Compound & Symmetry & System & Method & Bond angle Be-O-P [degrees] \\
\hline
zinc blende InP & F$\bar{4}$3m & O–Be defect pair ($\mathrm{O_{P}}$–$\mathrm{Be_{In}}$), charge +2, Cs symmetry, atom: the defect's O, with 1 Be and 1 P as neighbours & r2SCAN & 133 \\